Calculations on Ni2Te3O8 (C2/c) with r2SCAN+U yield an incompressibility of 57 GPa.
Calculations on HfHgB (P-3m1) with r2SCAN+rVV10 yield an incompressibility of 143 GPa.
Calculations on AcTe2 (P21/c) with r2SCAN+rVV10 yield an incompressibility of 51 GPa.
With r2SCAN+rVV10, we obtain for Ce4Si3 (I-43d) an incompressibility of 44 GPa.
With DFT (r2SCAN), we obtain for ZrVZn4 (P63mc) an incompressibility of 117 GPa.
With DFT (r2SCAN), we obtain for tetragonal Rb$_2$Nb$_5$O$_8$ (P4/mmm) an incompressibility of 113 GPa.
With DFT (PBEsol), we obtain for Zr11N12 (P-3m1) an incompressibility of 247 GPa.
With r2SCAN+rVV10, we obtain for trigonal Pd$_2$Pt$_4$Te$_{11}$ (P$\bar{3}$m1) an incompressibility of 47 GPa.